Q: What does r²SCAN give for In3Co4Au in P-6m2, #187 (at 5 GPa)?
A: The DOS near E_F (about ±0.2 eV) is 0.871 states/eV per atom, the near-E_F spin polarization is -65.79 % and the highest spin moment of any atom is 2.103 μ_B.

Q: What does GGA-PBE give for Y2TbO4Cl in P4/mmm, #123 (at 3 GPa)?
A: The DOS near E_F (about ±0.2 eV) is 0.664 states/eV per atom, the near-E_F spin polarization is -94.09 % and the highest spin moment of any atom is 5.865 μ_B.

Task: estimate the PBE+D3(BJ) result for WS2 (tungsten(IV) sulfide) in P-3m1, #164.
Answer: DOS near E_F (about ±0.2 eV) 0.371 states/eV per atom, average electron speed at the Fermi level 4.531 10⁵ m/s and total energy per atom referenced to the 2H (trigonal prismatic) polymorph 289.2 meV atom⁻¹

Task: estimate the GGA-PBE result for PdNi3Ge2Si2 in Pm (-1% uniaxial strain along [100]).
Answer: DOS near E_F (about ±0.2 eV) 0.301 states/eV per atom, E_strain 0.762 meV atom⁻¹ and uniaxial stress (tension positive) -1.685 GPa

Q: What does GGA-PBE give for Heusler Co2FeGe in Fm-3m, #225 (remark: doubtful)?
A: The DOS near E_F (about ±0.2 eV) is 0.771 states/eV per atom and the near-E_F spin polarization is -51.76 %.

Q: What does GGA-PBEsol give for CsCl-type RuTi (at 6 GPa)?
A: The DOS near E_F (about ±0.2 eV) is 0.253 states/eV per atom, the average electron speed at the Fermi level is 7.554 10⁵ m/s and the m.p. is 2714 K.
Experimentally, RuTi (CsCl type, Pm-3m) at ambient pressure has a melting point of 2120 °C.

Q: What does revPBE give for CuFeOTe in P3m1 (remark: not the ground state)?
A: The DOS near E_F (about ±0.2 eV) is 0.736 states/eV per atom, the average electron speed at the Fermi level is 2.725 10⁵ m/s, the near-E_F spin polarization is -61.08 % and the highest spin moment of any atom is 3.446 μ_B.

Q: What does r²SCAN give for Hf2P in P-62m, #189 (+3% biaxial strain in the (0001) plane, other dimensions held)?
A: The DOS near E_F (about ±0.2 eV) is 0.793 states/eV per atom, the E_strain is 34.30 meV atom⁻¹ and the mean biaxial stress (tension positive) is 9.454 GPa.